Calculated properties

Formula; Space group; Method; Remark; Energy of mixing from BaAl2Se2Te2 and CaAl2Se2Te2 in the Cccm structure [meV/atom]
BaCaAl4Se4Te4; C222; LDA; doubtful: it includes the strain energy of another functional's geometry; 2.136